DFT results

Sr3Ga3Ge2NbO14 (P321)
functional: MACE-MPA-0 (machine-learned potential)
mean atomic volume: 14.1 Å³/atom

ScPt₂Ga (Cmcm, no. 63)
functional: HSE03
DOS within ~0.2 eV of E_F: 0.356 states/eV per atom